First-principles data

Q: What does r²SCAN give for a Zn atom (neighbours O at 1.92, 2.08 and 2.13 Å; H at 1.63 Å; nearest metal Ga at 3.14 Å; 1.63 Å from the defect) at interstitial H (charge -1; as H on metal; nearest metals Zn at 1.6 Å, Ga at 1.9 Å, Zn at 2.7 Å, Zn at 3.0 Å and Zn at 3.6 Å) in amorphous InGaZnO4 (remark: such values missed their lab check; a learned potential made the glass; usually not the lowest form at this charge)?
A: The C_Q(⁶⁷Zn) is -28.0 MHz and the quadrupolar asymmetry is 0.37.